r2SCAN meta-GGA gives Sr₃VPO₈ (R3m) an energy of mixing from Sr3V2O8 and Sr3P2O8 in the R-3m structure of 10.11 meV/atom.